First-principles data

marshite (CuI) | r2SCAN meta-GGA | density ρ 5.79 g/cm^3 | energy relative to competing phases 22 meV atom⁻¹ | cohesive energy (E_coh) 2.77 eV/atom [observed: density = 5.63 g/cm³ (marshite), cohesive energy = 2.65 eV per atom]
As₂Os₃P₄ (space group Pnnm, No. 58) | r2SCAN meta-GGA | heat of formation -0.48 eV/atom
Fe₃O₄ (space group P2₁/m, No. 11) | r2SCAN+U | density ρ 4.98 g/cm^3 | energy relative to competing phases 40 meV atom⁻¹ [observed: Fe3O4 (magnetite, Fd-3m): density = 5.2 g/cm³ (synthetic)]
CsF₄Fe (space group P4/mbm, No. 127) | r2SCAN+U | cell volume per atom 16.6 Å^3/atom
Hf₃InN (space group Pm3̄m, No. 221) | DFT (PBE) | cell volume per atom 17.9 Å^3/atom
NaRhGeO4 (space group P-6) | r2SCAN, Reuss's bound at 300 K | r2SCAN Reuss-averaged bulk modulus at 300 K 156.8 GPa
BNiV (space group Pnma, No. 62) | DFT (PBE) | heat of formation -0.55 eV/atom
Li2CdCl4 (space group P21/m) | r2SCAN+rVV10 | heat of formation -1.78 eV/atom